compound  symmetry  system  method  remark  result
Bi₄O₇  No. 2  +2% isotropic strain within the (001) plane  PBEsol  without LO-TO splitting  ω_max(Γ) 620 cm⁻¹
zinc-blende BeS  F-43m  -  DSH  -  calculated smallest valence-to-conduction band gap at the same k-point 7.486 eV
FePdPtTa  No. 119  +2% isotropic strain within the (001) plane  PBEsol  -  magnetic moment 0.44 μ_B/atom
Be₃HgS₃Se  No. 160  uniaxial strain ε = +2% along [11-20]  r2SCAN  without LO-TO splitting  ω_max(Γ) 645 cm⁻¹
BaSr3Sn4O12  P4/mmm  -  r2SCAN  without LO-TO splitting  ω_max(Γ) 787 cm⁻¹
HfS₃Se₃Sn₂  No. 156  -  rVV10  -  bulk modulus B0 36 GPa
CoCuTi₂  No. 44  -  HSE12s  doubtful: it relaxed to a cell whose proportions differ from the given one's by over 8%  calculated band gap 0.00 eV
Al₃Ir₂Rh  No. 65  -2% isotropic strain within the (001) plane  HSE06  -  E(ε) − E(0) 14.87 meV per atom; ⟨σ∥⟩ (tension positive) -8.858 GPa
AgMgSc₂  No. 225  -  r2SCAN  -  formation energy per atom -0.13 eV/atom
CaPSY  No. 160  -  PBEsol  without LO-TO splitting  ω_max(Γ) 297 cm⁻¹
GaSTe  No. 63  under 4.5 GPa pressure  PBEsol  -  a 3.619 Å; unit-cell edge length b 13.26 Å; lattice constant c 5.281 Å; D_calc 6.013 g/cm^3; ⟨dNN⟩ 2.511 Å; average distance from the Ga site to its 6 nearest neighbors 2.609 Å
GaS₄Sb₃Te₂  No. 8  -  rVV10  -  D_calc 4.946 g/cm^3; ⟨dNN⟩ 2.636 Å; a 19.42 Å; unit-cell edge length b 4.060 Å; lattice constant c 6.981 Å; conventional unit cell angle β 93.22 deg
wolframite-type scandium orthoniobate  -  +3% (001) biaxial strain, out-of-plane dimension fixed  HSE06+BSE  -  ground-state direct-exciton binding energy 0.603 eV; lowest optically allowed excitonic transition energy 4.508 eV; n_BSE(589 nm) 2.349
β-zirconium(IV) molybdate  -  uniaxial strain ε = -1.6% along [010]  PBEsol  -  calculated smallest valence-to-conduction band gap at the same k-point 2.992 eV
Zr2N2Te  P63/mmc  +2% biaxial strain in the (0001) plane  r2SCAN  -  out-of-plane strain normal to (0001) -1.492 %
PtRb₂S₂  No. 71  -  HSE06  -  calculated band gap 2.40 eV
In2Ga3NAs4  R3m  +3% biaxial strain in the (0001) plane  r2SCAN+rVV10  -  E(ε) − E(0) 18.82 meV per atom; ⟨σ∥⟩ (tension positive) 4.350 GPa
AgInTe₃Zn  No. 1  -  PBEsol  -  average volume per atom 31.2 Å3/atom
CoCuNi₂  No. 10  -  HSE06  doubtful: the cell isn't fully relaxed  formation energy per atom -0.04 eV/atom
ZrAuCu4  P6/mmm  -  SevenNet-l3i5 (machine-learned potential)  -  average volume per atom 15.0 Å3/atom
chalcopyrite AgTlSe2  I-42d  -  PET-OMAD-S (machine-learned potential)  -  lowest zone-centre optic mode frequency (negative when imaginary) 32.63 cm⁻¹
TaNbBi2O10  Amm2  -  LDA  -  formation energy per atom -1.87 eV/atom
Si₂Sn  No. 74  under 2 GPa pressure  PBEsol  -  average volume per atom 23.4 Å3/atom
AsBr₃Sb₂Sr₆  No. 12  -  LDA  doubtful: it includes the strain energy of another functional's geometry  Sr₂SbBr–Sr₂AsBr mixing energy (R-3m endmembers as reference) 3.798 meV per atom
silver sesquioxide (Ag₂O₃)  No. 43  -  r2SCAN0  -  calculated band gap 2.85 eV
CdMgZn₂  No. 65  -  PBEsol  -  bulk modulus B0 60 GPa
C₂Y₃  No. 164  -  r2SCAN+SOC  -  formation energy per atom -0.49 eV/atom
AgCu₄Pt₄Ti  No. 47  -  r2SCAN  -  lowest zone-centre optic mode frequency (negative when imaginary) 43.49 cm⁻¹
Li6SbO5I  F-43m  -  PBEsol  without LO-TO splitting  ω_max(Γ) 723 cm⁻¹
NiAs-type titanium monoarsenide  -  under 8 GPa pressure  vdW-DF3-opt1  -  density of electronic states g(E) within roughly 0.2 eV on either side of the Fermi level 0.768 states/eV per atom; mean carrier speed at the Fermi energy 3.130 10⁵ m/s
Co₂Ir₃Ti₃  No. 189  -3.6% [0001] uniaxial strain, lateral dimensions fixed  CHGNet 0.3.0 (machine-learned potential)  without LO-TO splitting  ω_max(Γ) 243 cm⁻¹
B₂Ba₂CdO₆  No. 12  -  HISS  -  calculated band gap 6.06 eV